DFT results

Calculations on a V_O–NH complex near the a-SiO₂/a-InGaZnO₄ interface (model 2) (2.3 Å deep in a-InGaZnO₄, measured from interface 1) with r²SCAN (remark: one site in one model; the glass itself may hold the carrier; the passivant doesn't stay bonded at the defect; the defect moves or rebonds away from this site; includes a wider rearrangement of the stack; an unsure charge correction; the same calculation in HSE06 missed its lab check) yield a transition level above valence band of amorphous InGaZnO4 (+6/+5) of 0.25 eV, a transition level above valence band of amorphous InGaZnO4 (+5/+2) of 0.66 eV and a transition level above valence band of amorphous InGaZnO4 (+5/0) of 0.66 eV.